First-principles data

Within r²SCAN, an O atom (bonded to 1 In and 2 Ga; 2.86 Å from the defect) at an O vacancy (charge +2; the missing O was bonded to 2 In, 1 Ga and 1 Zn; nearest metals Ga at 2.1 Å, In at 2.3 Å, Zn at 2.5 Å, In at 2.7 Å and Ga at 3.6 Å) in amorphous In-Ga-Zn-O (In:Ga:Zn = 1:3:2) (remark: not checked against measurements; a learned potential made the glass; includes a lasting rearrangement of the glass; without the cell's charged background, about 0.2 eV higher per unit of positive charge; with the core hole its sign may differ) is found to have an initial-state O 1s core-level binding energy shift relative to the O average in the defect-free film of -0.14 eV and an initial-state O 1s core-level binding energy shift relative to the same atom in the defect-free structure of -0.31 eV.
Within r²SCAN, an O atom (bonded to 1 In and 2 Ga; 3.97 Å from the defect) at an O vacancy holding one H (charge -1; as H on metal; the missing O was bonded to 1 In and 2 Zn; nearest metals Zn at 1.9 Å, In at 2.4 Å, Zn at 2.8 Å, Ga at 3.2 Å and Ga at 3.4 Å) in amorphous InGaZnO4 of low density (5.24 g/cm³) (remark: not checked against measurements; a learned potential made the glass; metals trap two of the electrons, and in HSE06 such forms are almost never as stable as charge +1; without the cell's charged background, about 0.2 eV higher per unit of positive charge; with the core hole its sign may differ) is found to have an initial-state O 1s core-level binding energy shift relative to the O average in the defect-free film of 0.08 eV and an initial-state O 1s core-level binding energy shift relative to the same atom in the defect-free structure of -0.15 eV.
An O atom (bonded to 4 In; 3.43 Å from the defect) at an O vacancy holding one H (charge +1; as H on metal; the missing O was bonded to 3 In and 1 Zn; nearest metals Zn at 1.9 Å, In at 2.2 Å, In at 2.6 Å, In at 2.7 Å and Zn at 2.7 Å) in amorphous In-Zn oxide (In:Zn = 1:1) was studied in r²SCAN (remark: not checked against measurements; a learned potential made the glass; without the cell's charged background, about 0.2 eV higher per unit of positive charge; with the core hole its sign may differ), where its initial-state O 1s core-level binding energy shift relative to the O average in the defect-free film equals 0.09 eV and its initial-state O 1s core-level binding energy shift relative to the same atom in the defect-free structure equals 0.16 eV.
Within r²SCAN, an O atom (bonded to 2 In and 1 Ga; 3.88 Å from the defect) at interstitial H (charge -1; as a hydroxyl; nearest metals Ga at 2.3 Å, In at 2.5 Å, In at 2.8 Å, In at 3.1 Å and In at 3.4 Å) in In-Ga-O in the amorphous phase (In:Ga at. ratio 1:1) (remark: not checked against measurements; a learned potential made the glass; metals trap two of the electrons, and in HSE06 such forms are almost never as stable as charge +1; includes a lasting rearrangement of the glass; without the cell's charged background, about 0.2 eV higher per unit of positive charge; with the core hole its sign may differ) is found to have an initial-state O 1s core-level binding energy shift relative to the O average in the defect-free film of -0.42 eV and an initial-state O 1s core-level binding energy shift relative to the same atom in the defect-free structure of -0.04 eV.
Within r²SCAN, an O atom (bonded to 3 In; to 3 In and 1 Zn without the defect; 2.15 Å from the defect) at an O vacancy holding one H (charge -1; as H on metal; the missing O was bonded to 3 In and 1 Zn; nearest metals In at 1.7 Å, In at 2.0 Å, In at 2.3 Å, In at 3.5 Å and In at 3.9 Å) in amorphous In-Ga-Zn-O (In:Ga:Zn = 10:1:1) (remark: not checked against measurements; a learned potential made the glass; it may ionize in a larger cell; metals trap two of the electrons, and in HSE06 such forms are almost never as stable as charge +1; without the cell's charged background, about 0.2 eV higher per unit of positive charge; with the core hole its sign may differ) is found to have an initial-state O 1s core-level binding energy shift relative to the O average in the defect-free film of 0.02 eV and an initial-state O 1s core-level binding energy shift relative to the same atom in the defect-free structure of -0.15 eV.
An O atom (neighbours Ga at 1.89 Å (which has 4 O), Ga at 1.90 Å (5 O), In at 2.18 Å (6 O)) in amorphous In-Ga-Zn-O (In:Ga:Zn = 1:4:1) (defect-free, quenched sample 1) was studied in r²SCAN (remark: not checked against measurements; a learned potential made the glass), where its initial-state O 1s core-level binding energy shift relative to the O average in the defect-free film equals 0.14 eV.
An O atom (bonded to 2 In and 1 Ga; 2.56 Å from the defect) at interstitial H (charge -1; as H on metal; nearest metals In at 1.8 Å, Ga at 1.9 Å, Zn at 3.3 Å, In at 3.4 Å and In at 3.4 Å) in amorphous In-Ga-Zn-O (In:Ga:Zn = 2:2:1) was studied in r²SCAN (remark: not checked against measurements; a learned potential made the glass; usually not the lowest form at this charge; includes a lasting rearrangement of the glass; without the cell's charged background, about 0.2 eV higher per unit of positive charge; with the core hole its sign may differ), where its initial-state O 1s core-level binding energy shift relative to the O average in the defect-free film equals -0.33 eV and its initial-state O 1s core-level binding energy shift relative to the same atom in the defect-free structure equals -0.18 eV.
An O atom (bonded to 3 Ga; 3.00 Å from the defect) at interstitial H (charge -1; as a hydroxyl; nearest metals Ga at 2.4 Å, Ga at 2.7 Å, In at 2.7 Å, Ga at 2.9 Å and Ga at 3.6 Å) in In-Ga-O in the amorphous phase (In:Ga at. ratio 1:5) was studied in r²SCAN (remark: not checked against measurements; a learned potential made the glass; metals trap two of the electrons, and in HSE06 such forms are almost never as stable as charge +1; includes a lasting rearrangement of the glass; without the cell's charged background, about 0.2 eV higher per unit of positive charge; with the core hole its sign may differ), where its initial-state O 1s core-level binding energy shift relative to the O average in the defect-free film equals -0.35 eV and its initial-state O 1s core-level binding energy shift relative to the same atom in the defect-free structure equals -0.13 eV.
Within r²SCAN, an O atom (bonded to 2 Ga and 2 Zn; 3.11 Å from the defect) at an O vacancy (charge 0; the missing O was bonded to 1 In and 2 Zn; nearest metals Zn at 1.6 Å, Zn at 1.7 Å, In at 1.9 Å, Zn at 3.0 Å and Zn at 3.0 Å) in amorphous In-Ga-Zn-O (In:Ga:Zn = 1:3:6) (remark: not checked against measurements; a learned potential made the glass; with the core hole its sign may differ) is found to have an initial-state O 1s core-level binding energy shift relative to the O average in the defect-free film of 0.54 eV and an initial-state O 1s core-level binding energy shift relative to the same atom in the defect-free structure of 0.01 eV.
Within r²SCAN, an O atom (bonded to 2 In, 1 Ga and 1 Zn; 2.47 Å from the defect) at an O vacancy (charge 0; the missing O was bonded to 2 In and 2 Zn; nearest metals In at 2.1 Å, Zn at 2.1 Å, Zn at 2.6 Å, In at 3.2 Å and In at 3.5 Å) in amorphous In-Ga-Zn-O (In:Ga:Zn = 4:2:3) (remark: not checked against measurements; a learned potential made the glass; it may ionize in a larger cell; includes a lasting rearrangement of the glass; with the core hole its sign may differ) is found to have an initial-state O 1s core-level binding energy shift relative to the O average in the defect-free film of 0.09 eV and an initial-state O 1s core-level binding energy shift relative to the same atom in the defect-free structure of 0.31 eV.
Within r²SCAN, an O atom (bonded to 3 In and 1 Zn; 3.63 Å from the defect) at interstitial H (charge +1; as a hydroxyl; nearest metals Zn at 2.3 Å, In at 2.6 Å, In at 2.7 Å, In at 2.8 Å and In at 2.8 Å) in In-Zn-O in the amorphous phase (In:Zn at. ratio 2:1) (remark: not checked against measurements; a learned potential made the glass; without the cell's charged background, about 0.2 eV higher per unit of positive charge; with the core hole its sign may differ) is found to have an initial-state O 1s core-level binding energy shift relative to the O average in the defect-free film of 0.14 eV and an initial-state O 1s core-level binding energy shift relative to the same atom in the defect-free structure of 0.07 eV.
Within r²SCAN, an O atom (bonded to 2 In and 2 Zn; 3.85 Å from the defect) at interstitial H (charge -1; as a hydroxyl; nearest metals Ga at 2.3 Å, In at 2.4 Å, In at 2.6 Å, Zn at 2.7 Å and In at 2.7 Å) in amorphous In-Ga-Zn oxide (In:Ga:Zn = 4:1:1) (remark: not checked against measurements; a learned potential made the glass; metals trap two of the electrons, and in HSE06 such forms are almost never as stable as charge +1; without the cell's charged background, about 0.2 eV higher per unit of positive charge; with the core hole its sign may differ) is found to have an initial-state O 1s core-level binding energy shift relative to the O average in the defect-free film of -0.27 eV and an initial-state O 1s core-level binding energy shift relative to the same atom in the defect-free structure of -0.24 eV.
An O atom (bonded to 3 Ga; 2.71 Å from the defect) at interstitial H (charge -1; as a hydroxyl; nearest metals Ga at 2.4 Å, Ga at 2.4 Å, Ga at 2.8 Å, Ga at 3.2 Å and Ga at 3.4 Å) in Ga2O3 with an amorphous structure was studied in r²SCAN (remark: not checked against measurements; a learned potential made the glass; metals trap two of the electrons, and in HSE06 such forms are almost never as stable as charge +1; includes a lasting rearrangement of the glass; without the cell's charged background, about 0.2 eV higher per unit of positive charge; with the core hole its sign may differ), where its initial-state O 1s core-level binding energy shift relative to the O average in the defect-free film equals -0.12 eV and its initial-state O 1s core-level binding energy shift relative to the same atom in the defect-free structure equals -1.02 eV.
Within r²SCAN, an O atom (bonded to 3 In and 1 Ga; 3.72 Å from the defect) at interstitial H (charge -1; as a hydroxyl; nearest metals In at 2.5 Å, In at 2.7 Å, In at 2.7 Å, In at 2.7 Å and In at 2.8 Å) in In-Ga-O in the amorphous phase (In:Ga at. ratio 3:1) (remark: not checked against measurements; a learned potential made the glass; it may ionize in a larger cell; metals trap two of the electrons, and in HSE06 such forms are almost never as stable as charge +1; without the cell's charged background, about 0.2 eV higher per unit of positive charge; with the core hole its sign may differ) is found to have an initial-state O 1s core-level binding energy shift relative to the O average in the defect-free film of 0.26 eV and an initial-state O 1s core-level binding energy shift relative to the same atom in the defect-free structure of 0.00 eV.
Within r²SCAN, an O atom (bonded to 4 Zn; 3.61 Å from the defect) at interstitial H (charge +1; as a hydroxyl; nearest metals Zn at 2.5 Å, Zn at 2.5 Å, Zn at 2.6 Å, Zn at 2.6 Å and Zn at 2.6 Å) in In-Zn-O in the amorphous phase (In:Zn at. ratio 1:3) (remark: not checked against measurements; a learned potential made the glass; includes a lasting rearrangement of the glass; without the cell's charged background, about 0.2 eV higher per unit of positive charge; with the core hole its sign may differ) is found to have an initial-state O 1s core-level binding energy shift relative to the O average in the defect-free film of -0.37 eV and an initial-state O 1s core-level binding energy shift relative to the same atom in the defect-free structure of 0.01 eV.
An O atom (bonded to 1 In, 1 Ga and 2 Zn; 3.24 Å from the defect) at an O vacancy holding one H (charge +1; as H on metal; the missing O was bonded to 1 Ga and 2 Zn; nearest metals Ga at 1.8 Å, Zn at 2.0 Å, Zn at 2.5 Å, Zn at 3.5 Å and Zn at 3.7 Å) in amorphous In-Ga-Zn oxide (In:Ga:Zn = 1:1:2) was studied in r²SCAN (remark: not checked against measurements; a learned potential made the glass; without the cell's charged background, about 0.2 eV higher per unit of positive charge; with the core hole its sign may differ), where its initial-state O 1s core-level binding energy shift relative to the O average in the defect-free film equals 0.01 eV and its initial-state O 1s core-level binding energy shift relative to the same atom in the defect-free structure equals 0.05 eV.